Simulation summary

HSE06 gives monoclinic Ru4Co4Si3Ge (space group Pm) a density of states N(E) averaged over approximately E_F ± 0.4 eV of 0.303 states/eV per atom, a spin polarisation near the Fermi level of 1.53 % and a maximum atom-resolved spin moment of 2.006 μ_B.
r2SCAN gives tetragonal Ti5ZnSn2 (space group I4/mmm) an average volume per atom of 17.7 Å³ per atom.
PBEsol gives Fe3Rh5 (space group P4/mmm) a ρ_calc of 11.21 g/cc, an average nearest-neighbour interatomic distance of 2.560 Å, an a-axis length of 2.649 Å, a cell parameter along the c axis of 14.40 Å and a Fe-site bond length averaged over the 12 nearest neighbours of 2.593 Å.
r2SCAN predicts that Lu3CP (space group Cmcm) has a ρ_calc of 9.921 g/cc, an average nearest-neighbour interatomic distance of 2.474 Å, an a-axis length of 3.668 Å, a lattice constant b of 11.55 Å, a cell parameter along the c axis of 8.973 Å and a Lu-site bond length averaged over the 2 nearest neighbours of 2.408 Å.
r2SCAN gives cubic perovskite KNiF3 ((001) in-plane biaxial strain of +0.75%) (remark: doubtful) a hole effective mass (harmonic mean over directions) of 8.362 mₑ.
r2SCAN gives rhombohedral BaAl2SnO6 (space group R-3) an average electron effective mass of 0.46 mₑ.
MACE-MPA-0 (machine-learned potential) predicts that tetragonal V2CrRh9 (space group P4/mmm) has an average volume per atom of 13.9 Å³ per atom.
WC predicts that rhombohedral CsRb2Au3Sb2 (space group R-3m) (in the CsK2Au3Sb2 lattice) has a calculated E_g (direct) of 0.970 eV.
vdW-DF-cx gives trigonal GeSb4Se7 (space group P-3m1) a calculated band gap of 0.00 eV.
AM05 predicts that tetragonal CaLaFe4Ge4 (space group P4/mmm) has a density of states N(E) averaged over approximately E_F ± 0.2 eV of 0.866 states/eV per atom, a spin polarisation near the Fermi level of -16.76 % and a maximum atom-resolved spin moment of 2.302 μ_B.
PBEsol predicts that trigonal SrRhO6Br (space group P312) has a hole effective mass (harmonic mean over directions) of 1.356 mₑ.
HSE06 predicts that tetragonal CdSiN2 (space group I-42d) ((001) in-plane biaxial strain of -1.2%) has an average volume per atom of 11.7 Å³ per atom.
PBEsol gives hexagonal CeZnMg (space group P6_3/mmc) a net magnetization of 0.30 μ_B/atom.
r2SCAN predicts that rhombohedral Co4NiVS8 (space group R3m) ((0001) in-plane biaxial strain of +2%) has an a-axis length of 6.931 Å, a cell parameter along the c axis of 15.57 Å, a ρ_calc of 4.629 g/cc, an average nearest-neighbour interatomic distance of 2.219 Å, a shortest Ni–X distance (X in the first shell) of 2.135 Å and a longest Ni–neighbour distance in the first coordination sphere of 2.168 Å.
PBEsol gives tetragonal AlSc2CSn (space group P4/mmm) an E_f of -0.60 eV atom⁻¹.
r²SCAN+D3(BJ) predicts that MgCdGe2O4 (space group Pmm2) (remark: doubtful) has an average electron effective mass of 1.22 mₑ.